At the DFT (PBEsol) level, the solute Ag on the (111) surface of nickel (Ni) [Fm-3m] (unreconstructed vicinal (332) surface, close-packed B-type steps (triangular microfacet), terrace width 11.3 Å, Ag adatom in an fcc hollow site on the terrace, one per 7.3 Å of step length) (remark: converged only to about 0.04 eV) shows a change in the work function from the clean surface's of -0.56 eV.
At the r2SCAN + defect scattering theory level, molybdenum at the nickel position (Mo_{Ni}) in nickel monoaluminide (NiAl) [Pm-3m] (remark: not checked against measurements) shows a residual resistivity in the dilute limit of 12.7 μΩ cm per at.%.